Simulation summary

Formula	Case	Functional	Remark	Result
neutral Si–N hydrolysis of SiF<sub>3</sub>-NHSiF<sub>3</sub> (Si3N4 cluster model) in water	associative mechanism, in pure water, 3 extra water molecules treated explicitly	ωB97M-V/SMD//B3LYP-D4	this method missed its lab check	reactant complex (RC) electronic energy relative to infinitely separated reactants -33.3 kJ/mol; relative electronic energy of TS1 (Si–O bond forming, separated reactants = 0) -32.3 kJ/mol; first-intermediate (adduct) electronic energy relative to the free reactants -66.4 kJ/mol; electronic energy of the second transition state (hydrogen transfer) with respect to the isolated reactants -62.9 kJ/mol; E<sub>elec</sub> rel. to isolated reactants (2nd intermediate, adduct) -76.2 kJ/mol; electronic energy of TS3 (2 H transfers) relative to the separated reactants -33.3 kJ/mol
H<sub>2</sub>O<sub>2</sub>-induced oxidation in water of the Ge–Si linkage in a Ge(SiH<sub>3</sub>)(OH)<sub>2</sub>–SiH<sub>3</sub> cluster representing SiGe	without extra explicit H₂O, c(etchant) = 1 mol/L, stepwise oxidation route	ωB97M-V/SMD//B3LYP-D4	this method missed its lab check	reactant complex (RC) electronic energy relative to infinitely separated reactants -27.0 kJ/mol; ΔE<sub>el</sub>(separated reactants → TS1, Ge–O formation + H transfer) 61.9 kJ/mol; first-intermediate (adduct) electronic energy relative to the free reactants 39.7 kJ/mol; electronic energy of the second transition state relative to the separated reactants (Si-O forms and Ge-O breaks) 56.1 kJ/mol; electronic energy of the second intermediate relative to the separated reactants (with the bond whole) 41.4 kJ/mol; ΔE<sub>el</sub> of the Ge–Si bond-breaking transition state TS3 vs. separated reactants 55.0 kJ/mol
breaking of the Si-N bond by OH⁻(aq) in SiN_x modeled as the cluster Si(NH<sub>2</sub>)<sub>3</sub>-NH<sub>2</sub>	2 additional explicit water molecules, 1 M etchant, associative mechanism	ωB97M-V/SMD//B3LYP-D4	this method missed its lab check	reactant complex (RC) electronic energy relative to infinitely separated reactants -33.0 kJ/mol; ΔE<sub>el</sub>(separated reactants → TS1, Si–O formation + H transfer) 8.7 kJ/mol; first-intermediate (adduct) electronic energy relative to the free reactants -31.7 kJ/mol; electronic energy of the second transition state (hydrogen transfer) with respect to the isolated reactants -24.7 kJ/mol; E<sub>elec</sub> rel. to isolated reactants (2nd intermediate, adduct) -47.0 kJ/mol; ΔE<sub>el</sub> of the Si–N bond-breaking transition state TS3 vs. separated reactants -29.1 kJ/mol
the aqueous oxidation of the Ge-H bond of GeH2(SiH3)-H (a cluster model of SiGe) by ClO⁻	3 further explicit waters, etchant at 1 mol/L, one-step oxidation	ωB97M-V/SMD//B3LYP-D4	this method missed its lab check	reactant complex (RC) electronic energy relative to infinitely separated reactants -19.4 kJ/mol; electronic energy of the transition state relative to the separated reactants (Ge-O forms, H-O forms, Ge-H breaks and O-Cl breaks) 79.3 kJ/mol; product complex (PC) electronic energy relative to infinitely separated reactants -383.4 kJ/mol
the aqueous cleavage of the Hf-N bond of Hf(OH)3-NH2 (a cluster model of the oxidised surface of a nitride of Hf) by HF	3 further explicit waters, etchant at 1 mol/L, a path on which the metal first binds the new group	ωB97M-V/SMD//B3LYP-D4	this method missed its lab check; includes the metal's uptake of water; the metal may hold too few waters	reactant complex (RC) electronic energy relative to infinitely separated reactants -200.6 kJ/mol; relative electronic energy of TS1 (Hf–F bond forming, separated reactants = 0) -172.2 kJ/mol; electronic energy ΔE of the intact-bond intermediate with a new non-aqua ligand on the metal, measured from the isolated reactants -235.2 kJ/mol; electronic energy of TS2 (Hf-N bond cleavage) relative to the separated reactants -194.6 kJ/mol; product complex (PC) electronic energy relative to infinitely separated reactants -230.2 kJ/mol
breaking of the Si-N bond by H<sub>2</sub>F<sub>3</sub>⁻(aq) in SiN_x modeled as the cluster Si(OH)<sub>2</sub>F-NHSiH<sub>3</sub>	3 additional explicit water molecules, 1 M etchant, associative mechanism	ωB97M-V/SMD//B3LYP-D4	this method missed its lab check	reactant complex (RC) electronic energy relative to infinitely separated reactants -58.2 kJ/mol; ΔE<sub>el</sub>(separated reactants → TS1, Si–F formation + H transfer) -25.8 kJ/mol; electronic energy of the adduct intermediate relative to the separated reactants -90.2 kJ/mol; electronic energy of TS2 (Si-N bond cleavage) relative to the separated reactants -78.0 kJ/mol; product complex (PC) electronic energy relative to infinitely separated reactants -110.2 kJ/mol
Si–H oxidation reaction of SiH<sub>3</sub>-H with the ClO⁻ ion in aqueous solution	explicit solvation by 3 extra waters, 1 molar etchant, oxidation in more than one elementary step	ωB97M-V/SMD//B3LYP-D4	this method missed its lab check	reactant complex (RC) electronic energy relative to infinitely separated reactants -16.0 kJ/mol; electronic energy of the adduct intermediate relative to the separated reactants -3.8 kJ/mol; electronic energy of the second transition state relative to the separated reactants (H-O forms, Si-H breaks and O-Cl breaks) 44.5 kJ/mol; product complex (PC) electronic energy relative to infinitely separated reactants -445.7 kJ/mol
aqueous Si(SiH<sub>3</sub>)<sub>3</sub>-H + H2O reaction (Si-H cleavage, Si cluster model)	direct reaction in pure water with 6 more waters included explicitly, no intermediate adduct	ωB97M-V/SMD//B3LYP-D4	this method missed its lab check	reactant complex (RC) electronic energy relative to infinitely separated reactants -25.5 kJ/mol; ΔE<sub>el</sub> of the TS relative to the separated reactants, concerted Si-O formation, Si-H breaking and 4 H transfers 101.5 kJ/mol; product complex (PC) electronic energy relative to infinitely separated reactants -40.4 kJ/mol